Calculated properties

r²SCAN+D3(BJ) gives an atomically thin sheet of BiSbS$_{3}$ (remark: doubtful) an EA of 5.2 eV.